{"compound": "TiCuGe", "space_group": "Pnma, no. 62", "system": "r2SCAN structure, axes b < a < c", "method": "DFT-r2SCAN", "ballistic-limit conductance per cross-sectional area, current crossing the (001) plane [×10¹⁵ S/m²]": 0.323, "ballistic-limit conductance per cross-sectional area, current crossing the (100) plane [×10¹⁵ S/m²]": 0.474, "ballistic-limit conductance per cross-sectional area, current crossing the (010) plane [×10¹⁵ S/m²]": 0.334, "ballistic-limit conductance per cross-sectional area, current crossing the (110) plane [×10¹⁵ S/m²]": 0.365, "ballistic-limit conductance per cross-sectional area, current crossing the (101) plane [×10¹⁵ S/m²]": 0.439, "ballistic-limit conductance per cross-sectional area, current crossing the (011) plane [×10¹⁵ S/m²]": 0.331}
{"compound": "the reaction SiCl* + H* → HCl* + Si* on Si-terminated MnP-type RhSi(011) (axes b < a < c)", "method": "harmonic transition-state theory on r2SCAN+rVV10//rev-vdW-DF2", "remark": "the same calculation in rev-vdW-DF2 missed its lab check on barriers", "log10 k_fwd (s⁻¹ per site, unit coverages) at 200 °C": -2.8, "log10 k_fwd (s⁻¹ per site, unit coverages) at 300 °C": 0.0, "log10 k_fwd (s⁻¹ per site, unit coverages) at 400 °C": 1.9, "log10 of the site-normalized backward rate constant in s⁻¹ at unit coverages, 300 °C": 8.5}
{"compound": "reaction Ti(N(CH3)2)Cl* → TiCl* + N(CH3)2* on Al-terminated Al3Ti(110)", "method": "rev-vdW-DF2", "remark": "this method missed its lab check; the program warned about an electronic state", "reaction barrier measured from the adsorbed reactant [eV]": 0.94}
{"compound": "TiN(001)/a-ZrO₂/TiN(001) stack with 5.2 extra O atoms per nm²", "system": "O atom (bonded to 3 Zr at 2.08 to 2.22 Å; 4.0 Å into the amorphous ZrO2 from the electrode's outer plane) in a stack", "method": "LAK ΔSCF on r2SCAN geometries", "remark": "atoms' shifts narrowly missed their lab check; one small model of the interface; the shift's zero is unsure by a few tenths of an eV", "oxygen 1s binding energy minus its average over the amorphous ZrO₂ region 3 to 5.5 Å away from the metal [eV]": -0.29}